Simulation summary

When cadmium replacing silver (Cd$_{Ag}$) in hexagonal AgAsSr in P6$_{3}$/mmc, hexagonal (Cd doping level: 25%) is calculated with DFT (PBEsol), the lattice constant a is 4.554 Å, the lattice constant c is 8.241 Å, the mean distance from the doped site to its 3 nearest neighbours is 2.629 Å and the change in volume per atom is 2.214 %.
We ran DFT (PBEsol) on mercury replacing gallium (Hg$_{Ga}$) in rhombohedral AlGaO$_{3}$ in R3c, rhombohedral (1/8 substitution) and found that its lattice constant a is 4.939 Å, its lattice constant c is 13.27 Å, its mean distance from the doped site to its 6 nearest neighbours is 2.243 Å and its change in volume per atom is 2.555 %.
When antimony replacing silicon (Sb$_{Si}$) in O$_{4}$SiZn$_{2}$ phase II (1/4 substitution) is calculated with DFT (PBEsol), the lattice constant a is 7.086 Å, the lattice constant c is 6.634 Å, the mean distance from the doped site to its 4 nearest neighbours is 1.978 Å and the change in volume per atom is 5.139 %.
We ran DFT (PBEsol) on hexagonal AgRu in P-6m2, hexagonal and found that its lattice constant a is 2.701 Å, its lattice constant c is 4.724 Å, its density is 11.62 g/cm³, its mean distance to the nearest neighbour is 2.701 Å and its shortest distance between two atoms is 2.701 Å.
When rhombohedral AlInO$_{3}$ in R3c, rhombohedral is calculated with DFT (PBE), the lattice constant a is 5.199 Å and the lattice constant c is 13.52 Å.
We ran DFT (PBEsol) on a thin film exposing the (10-10) face of GaSb (roughly 11 angstroms thick) and found that its lattice constant a is 4.307 Å, its lattice constant b is 7.099 Å, its mean distance to the nearest neighbour is 2.619 Å and its height between the outermost atoms is 9.293 Å.
We ran DFT (PBEsol) on aluminum replacing magnesium (Al$_{Mg}$) (site 1 of 3) in wadsleyite (Mg$_{2}$O$_{4}$Si) in Imma, orthorhombic (1/8 substitution) and found that its lattice constant a is 5.749 Å, its lattice constant b is 11.33 Å, its lattice constant c is 8.192 Å, its mean distance from the doped site to its 6 nearest neighbours is 1.930 Å and its change in volume per atom is -1.465 %.
When monoclinic Al$_{2}$GaInP$_{4}$ in Cm, monoclinic is calculated with DFT (PBEsol), the lattice constant a is 13.05 Å, the lattice constant b is 3.933 Å, the lattice constant c is 6.808 Å, the density is 3.498 g/cm³, the mean distance to the nearest neighbour is 2.377 Å and the β of the conventional cell is 100.0 °.